Simulation summary

* SiO2/Si(001), Si atom (bonded to 1 F at 1.61 Å and 3 Si at 2.33 to 2.43 Å; bonded to the added F; 0.8 Å into the Si from the interface) at a Si dangling bond (backed by three Si) with added F (charge 0; at the interface) in a stack: HSE06 ΔSCF (remark: atoms' shifts narrowly missed their lab check; one small model of the interface; the frozen core made Si's shifts 12% too large in test molecules) core-level Si 2p binding-energy shift (relative to the same atom without the defect) 1.01 eV
* diamond cubic Si, Ga–Ga complex (Ga_Si–Ga_Si), charge 0, atom: Si with 3 Si at 2.34 to 2.37 Å and 1 Ga at 2.36 Å, 2.4 Å from the defect: HSE06 ΔSCF on r2SCAN geometries (remark: such values missed their lab check; one k-point can split like atoms by about 0.3 eV; the frozen core may make Si's shifts 10 to 20% too large) core-level Si 2p binding-energy shift (relative to the perfect crystal) -0.28 eV